DFT results

Crystal  Space group  Functional  Result
Li3MnU2Se6  C2/m  r²SCAN  E$_F$-referenced center of mass of the occupied Se 4p partial DOS -3.34 eV
LaYCu$_2$Bi$_4$  P4mm  r2SCAN+rVV10  E$_F$-referenced center of mass of the occupied Cu 3d partial DOS -3.26 eV; number of electrons in occupied 6s states per Bi atom 1.7; E$_F$-referenced center of mass of the occupied Bi 6s partial DOS -11.21 eV; number of electrons in occupied 6p states per Bi atom 3.5; E$_F$-referenced center of mass of the occupied Bi 6p partial DOS -2.95 eV
LaRu$_2$CP  Cmcm  r²SCAN  E$_F$-referenced center of mass of the occupied C 2p partial DOS -4.31 eV; number of electrons in occupied 3p states per P atom 3.5; E$_F$-referenced center of mass of the occupied P 3p partial DOS -4.70 eV
UPdSb$_2$  P4/nmm  r²SCAN  E$_F$-referenced center of mass of the occupied Sb 5s partial DOS -9.48 eV; number of electrons in occupied 5p states per Sb atom 3.3; E$_F$-referenced center of mass of the occupied Sb 5p partial DOS -3.04 eV
MnGaCr$_2$Te$_6$  R3  r2SCAN+rVV10  E$_F$-referenced center of mass of the occupied Cr 3d partial DOS -2.37 eV; number of electrons in occupied 5s states per Te atom 1.8; E$_F$-referenced center of mass of the occupied Te 5s partial DOS -11.42 eV; number of electrons in occupied 5p states per Te atom 4.4; E$_F$-referenced center of mass of the occupied Te 5p partial DOS -2.95 eV
ordered Hf$_2$Ge$_{0.5}$Si$_{0.5}$C  P$\bar{6}$m2  r²SCAN  E$_F$-referenced center of mass of the occupied Si 3p partial DOS -3.00 eV; number of electrons in occupied 2p states per C atom 3.3; E$_F$-referenced center of mass of the occupied C 2p partial DOS -3.68 eV
Sn$_3$AsSe$_2$  I4/mmm  r2SCAN+rVV10  E$_F$-referenced center of mass of the occupied As 4p partial DOS -3.07 eV; number of electrons in occupied 4p states per Se atom 4.5; E$_F$-referenced center of mass of the occupied Se 4p partial DOS -3.48 eV
Y$_4$SiAsS$_2$  P2/m  r²SCAN  E$_F$-referenced center of mass of the occupied As 4p partial DOS -3.07 eV; number of electrons in occupied 3p states per S atom 4.7; E$_F$-referenced center of mass of the occupied S 3p partial DOS -4.95 eV
UAs2  P4/nmm  r²SCAN  E$_F$-referenced center of mass of the occupied As 4p partial DOS -2.70 eV
KPuTeCl$_2$  Cmcm  r2SCAN+rVV10  E$_F$-referenced center of mass of the occupied Te 5s partial DOS -10.87 eV; number of electrons in occupied 5p states per Te atom 4.4; E$_F$-referenced center of mass of the occupied Te 5p partial DOS -2.38 eV; number of electrons in occupied 3p states per Cl atom 5.5; E$_F$-referenced center of mass of the occupied Cl 3p partial DOS -3.89 eV
ZnInP  R$\bar{3}$m  r²SCAN  E$_F$-referenced center of mass of the occupied P 3p partial DOS -3.71 eV
SrLa$_5$Sb$_6$  C2/m  r2SCAN+rVV10  E$_F$-referenced center of mass of the occupied Sb 5p partial DOS -1.16 eV